Within GGA-PBEsol, Mn2Fe3 (Fmmm) (-2.4% isotropic strain within the (001) plane) is found to have a longest Fe bond length in the first coordination shell of 2.429 Å and a strain perpendicular to the (001) plane of 1.672 %.